First-principles data

DFT-r2SCAN gives CaCu8P4 (space group I4/m) a CIE 1976 lightness of 72, an a* coordinate in CIELAB color space of 0.00, a CIELAB b* of -1 and a chroma C* of 1.
DFT-r2SCAN gives YbC2 (space group I4/mmm) a CIE 1976 lightness of 61, an a* coordinate in CIELAB color space of 6, a CIELAB b* of 27 and a chroma C* of 27.